Calculated properties

crystal, space group, case, method, remark, result
MoPt₄, I4/m, "(001) biaxial strain, ε = +0.5%", WC, -, electronic DOS in a window of about ±0.2 eV centered on the Fermi energy 0.928 states/eV per atom
AuCHf₂, R3m, keeping the Nb₂AuC lattice, GGA-PBEsol, -, electronic DOS in a window of about ±0.2 eV centered on the Fermi energy 0.780 states/eV per atom; mean magnitude of the group velocity on the Fermi surface 3.311 10⁵ m/s; Drude plasma energy ħω_p averaged over directions 4.962 eV; Drude plasma frequency for light polarized in the basal plane 5.690 eV; Drude plasma energy ħω_p along the c axis 3.019 eV; directionally averaged resistivity–mean free path product 9.125 10⁻¹⁶ Ω m²
Ga₂GdIr₂, I4/mmm, -2% uniaxial strain parallel to [001], GGA-PBEsol, -, electronic DOS in a window of about ±0.2 eV centered on the Fermi energy 0.506 states/eV per atom; spin polarisation of the electronic states near the Fermi level -15.97 %; max. atomic spin moment ms 7.028 μB; E_strain 3.191 meV atom⁻¹; stress along the uniaxial loading direction (positive for tension) -3.007 GPa
CNNbV, P4/nmm, -, BEEF-vdW, -, electronic DOS in a window of about ±0.2 eV centered on the Fermi energy 0.651 states/eV per atom
Ni₂Re, Cmcm, -, r2SCAN+SOC, -, electronic DOS in a window of about ±0.2 eV centered on the Fermi energy 0.695 states/eV per atom
Au₂LaP₂Sr, P3̄m1, -, HSE06, -, electronic DOS in a window of about ±0.2 eV centered on the Fermi energy 0.304 states/eV per atom
AgAuMgY, F4̄3m, -, HSE06, -, electronic DOS in a window of about ±0.2 eV centered on the Fermi energy 0.528 states/eV per atom; mean magnitude of the group velocity on the Fermi surface 7.310 10⁵ m/s
IrRh₃, Pm3̄m, -, HISS, -, electronic DOS in a window of about ±0.2 eV centered on the Fermi energy 0.757 states/eV per atom; mean magnitude of the group velocity on the Fermi surface 7.244 10⁵ m/s
hafnium indium carbide, R3m, -, HSEsol, -, electronic DOS in a window of about ±0.2 eV centered on the Fermi energy 0.179 states/eV per atom; mean magnitude of the group velocity on the Fermi surface 7.738 10⁵ m/s
SiPb, Iba2, -, HSE06, -, electronic DOS in a window of about ±0.2 eV centered on the Fermi energy 0.219 states/eV per atom
GaMgRu, Pmmm, -, GGA-PBEsol, -, electronic DOS in a window of about ±0.2 eV centered on the Fermi energy 0.607 states/eV per atom; mean magnitude of the group velocity on the Fermi surface 4.321 10⁵ m/s; G_VRH 52.80 GPa; Young's modulus (Voigt–Reuss–Hill average) 136.2 GPa; Drude plasma energy ħω_p averaged over directions 5.069 eV; directionally averaged resistivity–mean free path product 12.31 10⁻¹⁶ Ω m²
Ba₂O₄W, I4/mmm, -, GGA-PBEsol, -, electronic DOS in a window of about ±0.2 eV centered on the Fermi energy 0.362 states/eV per atom; G_VRH 62.26 GPa; Young's modulus (Voigt–Reuss–Hill average) 162.7 GPa; elastic tensor component C11 296.1 GPa; elastic tensor component C12 81.74 GPa; elastic tensor component C13 78.64 GPa
CrB-type ScSi, Cmcm, -, LDA (VWN), -, electronic DOS in a window of about ±0.2 eV centered on the Fermi energy 0.545 states/eV per atom; mean magnitude of the group velocity on the Fermi surface 4.027 10⁵ m/s
AlAu₂Mg, Fm3̄m, -, LDA, -, electronic DOS in a window of about ±0.2 eV centered on the Fermi energy 0.261 states/eV per atom; mean magnitude of the group velocity on the Fermi surface 13.07 10⁵ m/s
V2In2N, R-3m, -, r²SCAN, doubtful: two programs disagree under PBEsol, electronic DOS in a window of about ±0.2 eV centered on the Fermi energy 0.653 states/eV per atom; Drude plasma energy ħω_p averaged over directions 3.714 eV; Drude plasma frequency for light polarized in the basal plane 4.176 eV; Drude plasma energy ħω_p along the c axis 2.551 eV; directionally averaged resistivity–mean free path product 14.32 10⁻¹⁶ Ω m²; in-plane ρ0 × λ (⊥ c) 11.61 10⁻¹⁶ Ω m²
C₄Hf₂MoTa, I4/mmm, -, HSE06, -, electronic DOS in a window of about ±0.2 eV centered on the Fermi energy 0.246 states/eV per atom